otherwise H-covered Si(001)-2×1, band of the scissor of SiH2 bonded to Cl and Si (one mode per cell) at the reacting site after the step SiH2Cl2(g) → SiH2Cl* + Cl* (at the two atoms of one dimer (bare Si and bare Si)), 2.4 nm² cell by GGA-PBEsol (remark: the product may have lower forms) => harmonic wavenumber 876 1/cm
α-cristobalite SiO2(101) with 4.9 F per nm², reaction Si* + F* + SiI4(g) → SiI* + SiFI3(g) at a top Si atom (originally bonded to 3 O and 1 F), 1.63 nm² cell by rev-vdW-DF2//r²SCAN+rVV10 (remark: not checked against measurements) => ligand-uptake reaction energy 0.18 eV
Ba5Sn3 (No. 140), r2SCAN structure by HSE06 + Boltzmann transport with a constant mean free path (remark: not checked against measurements; its Fermi surface is small, so slight doping could change this greatly) => transverse orbital magnetoresistance Δρ/ρ at Bλ = 100 T nm (averaged over three axes) 2.9 %, transverse orbital magnetoresistance Δρ/ρ at Bλ = 1000 T nm (averaged over three axes) 140 %, orbital Δρ_∥/ρ_0 averaged over three axes at Bℓ = 100 T·nm 0.17 %, orbital Δρ_∥/ρ_0 averaged over three axes at Bℓ = 1000 T·nm 2.1 %
diamond-cubic Ge (Fd-3m), Zr migration by the interstitial mechanism, path: the lowest for long-range travel, charge +2 by r²SCAN (remark: this method missed its lab check) => activation volume for migration (positive when the barrier increases with pressure) 12.0 Å3, ∂E_m/∂ε_biax in the (001) plane, tensile strain positive -70 meV/%, lowest (signed) strain coefficient of the migration energy among orientations, under uniaxial tension along [110] -48 meV/%, upper limit over orientations of the slope of hopping barrier versus tensile strain, uniaxial loading along [110] -21 meV/%
the reaction NH3* → NH2* + H* on Rh(111) precovered with 6.0 NH per nm², 1.01 nm² cell by harmonic transition-state theory on optB88-vdW//rev-vdW-DF2 (remark: the same calculation in rev-vdW-DF2 missed its lab check on clean surfaces' barriers) => log10(k_f/s⁻¹) at 200 °C 1.5, log10(k_f/s⁻¹) at 300 °C 3.5, log10(k_f/s⁻¹) at 400 °C 4.9, common logarithm of the rate constant of the back reaction in s⁻¹ per site, at 300 °C and unit coverages 6.1, log10 γ (reaction probability per gas-phase collision with the surface, no blocking by the layer, 300 °C) -6.7
adsorbate-free Ir (111) facet, N atom (in C2H6N; bonded to 2 C, and to 2 Ir of the surface) of the adsorbed product of the step SiMe3* → SiMe2* + Me* (earlier: SiMe3(NMe2) dissociates at its bond to NMe2), coverage 0.98 per nm² by r²SCAN ΔSCF on r²SCAN+rVV10 geometries (remark: its lab check passed, but had no case like this; the product may have lower forms) => E_B(N 1s) (E_F = 0, calibrated to one experimental line) 398.66 eV
a-TiO2 with an OH site density of 4.1 sites/nm², reaction O-[C3H9Si]* + MoCl5 → O-MoCl4* + [C3H9Si]Cl at a full inhibitor layer of (dimethylamino)trimethylsilane (bound by SiMe3(NMe2) + H* → SiC3H9* + C2H7N; 3.4 per nm²), less one molecule per cell,, 1.46 nm² cell by optB88-vdW//r²SCAN+rVV10 (remark: not checked against measurements; one patch of a glass that a learned potential made) => reaction energy from the separated reactants to the adsorbed products -1.25 eV
reaction cyclo[CH2CH2CHCHCH]* → CpH* + H* on Al-terminated θ-CuAl2(001) by optB88-vdW//rev-vdW-DF2 (remark: the same calculation in rev-vdW-DF2 missed its lab check) => barrier height from the adsorbed reactant to the transition state 1.11 eV
bare Si0.5Ge0.5(100), with buckled dimers (p(2×2)), etch step CCl4(g) → CCl2 (near the surface, with no covalent bond to it) + Cl (on 1 Ge) + Cl (on 1 Si) (CCl4 breaking its C-Cl bond), 1.22 nm² cell by r²SCAN+rVV10 (remark: not checked against measurements; no saddle was found; one random arrangement of the alloy; the barrier from the intact adsorbed state is unknown) => energy barrier measured from the path's initial state 0.00 eV
cyclic adsorbate cyclo[C(CHCH)CCCHCH] on a Ru(10-15) slab by rev-vdW-DF2 => adsorbate net charge from Bader charge analysis -1.22 e, ΔWF on adsorption, 1.35 nm² per adsorbate -0.29 eV, maximum harmonic vibrational wavenumber of the adsorbate 3066 1/cm
O vacancy in the vicinity of the a-InGaZnO4/a-SiO2 interface, 0.8 Å into the amorphous InGaZnO4 from interface 1, at a site bonded to 1 Ga + 1 In + 1 Si by HISS (remark: one site in one model; a lower structure may be missing; the same calculation in HSE06 missed its lab check) => defect effective U parameter centered on charge state +1 -1.22 eV
bimolecular gas-phase exchange MoF6 + AlH(CH3)2 → MoHF5 + Al(CH3)2F by transition-state theory with Eckart tunneling on ωB97M-V//ωB97X-D3(BJ) (remark: not checked against measurements; overstated, as the saddle lies below the reactants; the pair may be trapped as a complex) => log10 of the ratio of reaction rate to collision rate at 100 °C in the high-pressure limit -4.5, log10 of the ratio of reaction rate to collision rate at 200 °C in the high-pressure limit -4.5, log10 of the ratio of reaction rate to collision rate at 300 °C in the high-pressure limit -4.5, log10 of the ratio of reaction rate to collision rate at 400 °C in the high-pressure limit -4.5
aqueous [Cu(C3H3N2)2]⁻, linear, singlet, ligand bound by 2 ring N; ligand, in any protonation state: imidazole by B3LYP-D4/C-PCM with no outer waters => zero-point vibrational energy 316.2 kJ/mol, coordination number of Cu 2
polar orthorhombic (Pca21) Hf0.5Zr0.5O2 with Al on 12.5% of the cation sites and compensating vacancies on 3.12% of the O sites, stress-free, one quasi-random Hf14Zr14Al4O62 cell by r²SCAN+rVV10 (remark: the polar phase is strongly distorted; a more distorted form of the stress-free polar phase is lower) => effective coordination of Al atoms 5.0, average bond distance of Al to its bonded neighbors 1.892 Å, effective coordination of Hf atoms 6.4, average bond distance of Hf to its bonded neighbors 2.115 Å, effective coordination of Zr atoms 6.3, average bond distance of Zr to its bonded neighbors 2.129 Å
a-Al2O3 with an OH site density of 7.2 sites/nm², reaction O-H* + HfCp(OMe)3 → O-Hf(OMe)3* + CpH (HfCp(OMe)3 = (cyclopentadienyl)trimethoxohafnium), 1.11 nm² cell by rev-vdW-DF2//r²SCAN+rVV10 (remark: r2SCAN+rVV10 missed its lab check on barriers; a higher saddle may lie on the way; a lower path may exist; crowded by its periodic images; one patch of a glass that a learned potential made; other bonds change too; the slab has a lower form) => activation energy from the adsorbed state 1.04 eV, energy of the transition state with respect to the separated reactants -0.59 eV
rutile germania (No. 136), Al_Ge-H_i complex, charge 0 by r²SCAN (remark: such values missed their lab check) => initial-state chemical shift of the oxygen 1s binding energy, referenced to the perfect lattice, for the atom with the higher value of 2 distinct kinds lying 2.6 Å from the centre of the defect 0.07 eV, initial-state O 1s BE shift vs. pristine bulk (one atom, 2.7 Å from defect center) 0.07 eV, initial-state ΔE_B(Ge 2p), defective minus perfect crystal, for a single atom 2.8 Å from the defect centre (lower signed value of 2 site types there) 0.01 eV, initial-state chemical shift of the germanium 2p binding energy, referenced to the perfect lattice, for the atom with the higher value of 2 distinct kinds lying 2.8 Å from the centre of the defect 0.24 eV, initial-state ΔE_B(O 1s), defective minus perfect crystal, for a single atom 2.9 Å from the defect centre (lower signed value of 2 site types there) -0.59 eV, initial-state chemical shift of the oxygen 1s binding energy, referenced to the perfect lattice, for the atom with the higher value of 2 distinct kinds lying 2.9 Å from the centre of the defect 0.19 eV
H-terminated Si(001)-(2×1) with one subsurface C atom directly below the reaction site, reaction SiCl2(g) + H* → SiHCl2* (insertion in a surface bond) at a surface Si atom, 2.36 nm² cell by transition-state theory on rev-vdW-DF2//r²SCAN+rVV10 (remark: not checked against measurements) => log10(k/s⁻¹) from the adsorbed state at 800 °C 10.0, log10(k/s⁻¹) from the adsorbed state at 1000 °C 10.3
polar orthorhombic (Pca21) Hf0.5Zr0.5O2 with Sc on 12.5% of the cation sites and compensating vacancies on 3.12% of the O sites, (111) film at +2% biaxial strain, one quasi-random Hf14Zr14Sc4O62 cell, single domain, axis 1 the long one and 3 along the polarization as counted from fluorite by r²SCAN+rVV10 (remark: the polar phase is strongly distorted; functionals disagree widely) => clamped-ion term e33^(0) 0.45 C/m2, e33 (internal-strain contribution) -0.68 C/m2
NaLi5Sn4 (No. 160), r2SCAN structure by r²SCAN + Boltzmann transport with a constant mean free path (remark: this method missed its lab check) => initial slope dρ_H/dB of the ordinary Hall resistivity for B ∥ a at 295 K (negative if electron-like) -12.6 ×10⁻¹⁰ m³/C, weak-field ordinary Hall constant at 295 K for a c-axis field (positive if hole-like) -5.00 ×10⁻¹⁰ m³/C, directionally averaged low-field Hall coefficient R_0 at T = 295 K -10.1 ×10⁻¹⁰ m³/C
LuAg2 (No. 139), r2SCAN structure by r²SCAN + Boltzmann transport with a constant relaxation time (remark: this method missed its lab check on Hall coefficients for a constant mean free path) => initial slope dρ_H/dB of the ordinary Hall resistivity for B ∥ a at 295 K (negative if electron-like) -3.71 ×10⁻¹⁰ m³/C, weak-field ordinary Hall constant at 295 K for a c-axis field (positive if hole-like) 0.672 ×10⁻¹⁰ m³/C, directionally averaged low-field Hall coefficient R_0 at T = 295 K -2.25 ×10⁻¹⁰ m³/C
gas-phase DEA channel Ir(SiH3)(CO)3 + e⁻ → Ir(SiH3)(CO)2⁻ + CO by r²SCAN-D4//ωB97X-D3(BJ) (remark: not checked against measurements) => reaction threshold energy from thermochemistry at 0 K -0.14 eV
the gas-phase reaction TeMe(CF3) → TeMe + CF3 by a collision-limit estimate on CCSD(T)//PBE0-D3(BJ) (remark: not checked against measurements; spin-orbit coupling is treated only roughly) => log10 k_∞ (s⁻¹), upper bound, 200 °C -6.0, log10 k_∞ (s⁻¹), upper bound, 300 °C -1.8, log10 k_∞ (s⁻¹), upper bound, 400 °C 1.1
amorphous HfO2 with 6.7 OH per nm², reaction O-H* + HfCp2Me2 → O-Hf(C5H5)2Me* + CH4 (HfCp2Me2 = bis(cyclopentadienyl)dimethylhafnium) at a full inhibitor layer of acetylacetone (enol) (bound by Hacac + OH* → C5H7O2* + H2O; 3.3 per nm²), less one molecule per cell,, 1.19 nm² cell by r²SCAN+rVV10 (remark: a spectator ligand has slipped on or left its metal; an unconfirmed saddle; one patch of a glass that a learned potential made) => Bader partial charge on the reacting O atom in the transition-state structure -1.32 e, Bader partial charge on the reacting H atom in the transition-state structure 0.52 e, Bader partial charge on the reacting Hf atom in the transition-state structure 2.31 e, Bader partial charge on the reacting C atom in the transition-state structure -0.50 e
α-Ga2O3 (R-3c), Zn on Ga's site, charge -1, no free-carrier scattering, averaged over directions by PBEsol (partly with r²SCAN force constants) + T-matrix and Boltzmann transport (remark: the same calculation in r2SCAN missed its lab check on dopants that give free carriers; the defect's scattering is probably a little low) => lattice contribution to the thermal conductivity at 300 K with 1 × 10¹⁷ defects per cm³ 15.3 W/mK, phononic thermal conductivity at 300 K with 1 × 10¹⁸ defects per cubic centimeter 15.2 W/mK, 300 K lattice thermal conductivity at a defect density of 1E19 cm-3 15.2 W/mK, k_ph (300 K, defect conc. 1e20 cm⁻³) 14.9 W/mK, phonon heat conductivity for 1 × 10²¹ defects per cubic centimeter at 300 K 12.6 W/mK
anatase TiO2 with 1 Y for Ti and 1 Cl for O in 8 formula units, lowest arrangement found, stress-free, space group P1, the ideal anatase cell's axes a ≤ b by DFT-LDA (remark: not checked against measurements; functionals give different space groups) => length of lattice vector a 3.783 Å, length of lattice vector b 3.822 Å, lattice parameter c 9.901 Å, V_f.u. 35.74 Å3, largest deviation of α, β or γ from 90° 3.0 deg
amorphous InGaZnO4 generated with a cooling rate of 270 K/ps, O atom (bonded to 2 Ga and 1 Zn; 3.10 Å from the defect) at interstitial H (charge -1; as H on metal; nearest metals In at 1.7 Å, Zn at 3.0 Å, Ga at 3.2 Å, Zn at 3.4 Å and Zn at 3.5 Å) by r²SCAN (remark: not checked against measurements; a learned potential made the glass; usually not the lowest form at this charge; without the cell's charged background, about 0.2 eV higher per unit of positive charge; with the core hole its sign may differ) => initial-state ΔBE(O 1s) vs. the O mean in the defect-free film 0.32 eV, O 1s binding energy shift in the initial-state approximation, relative to the same atom without the defect -0.13 eV
monoclinic ZrO2, space group P21/c, with Ge substituted on 6.25% of the cation sublattice, clamped to the polar phase's (111) plane at -2% biaxial strain, in its own lowest orientation, one quasi-random Zr30Ge2O64 cell by HSE06 on r²SCAN+rVV10 geometries (remark: not checked against measurements; the monoclinic phase is strongly distorted) => theoretical E_g (counting any defect levels) 5.62 eV
clean In0.5Ga0.5As(110), etch step *AsH2 + *AsH → *As + AsH3(g) (AsH3 forming from AsH2 and a neighbouring AsH; once the site has reacted with 3 HF), 1.46 nm² cell by r²SCAN+rVV10 (remark: not checked against measurements; other bonds change too; the alloy is an ordered stand-in; the initial surface may have a lower form) => reaction energy with products at infinite separation, best site found 1.21 eV
polar orthorhombic (Pca21) ZrO2 with Sc on 6.25% of the cation sites and compensating vacancies on 1.56% of the O sites, (001) film at +1% biaxial strain, one quasi-random Zr30Sc2O63 cell, lowest unconstrained path found for polarization reversal in 32 formula units by HSE06 on r²SCAN+rVV10 geometries (remark: not checked against measurements; the path passes a structure below both polar states) => switching barrier E_b 15.1 meV per formula unit
adsorbed N2 species on the N-terminated (10-11) facet of ε-phase TaN by detailed balance with unit sticking on r²SCAN+rVV10//rev-vdW-DF2 (remark: the same calculation in rev-vdW-DF2 missed its lab check on binding energies) => log10(k_d/s⁻¹) for desorption at 200 °C -4.6, log10(k_d/s⁻¹) for desorption at 300 °C -0.9, log10(k_d/s⁻¹) for desorption at 400 °C 1.7
intermediate of the gas-phase ligand exchange ScCp3 + AlH3 → ScHCp2 + AlH2Cp, singlet, with both the old and the new bonds by PW6B95-D3(BJ)//ωB97X-D3(BJ) (remark: not checked against measurements) => relative enthalpy at 298 K (vs. separated reactants) -119.9 kJ/mol
SiH2(NMe2)2 adsorbed on bare C54-TiSi2(001), coverage 0.64 per nm², intact by r²SCAN+rVV10 (remark: not checked against measurements; the thin slab distorts; the surface is metastable, as it has a lower form) => E_ad (negative values indicate attraction to the surface) -2.03 eV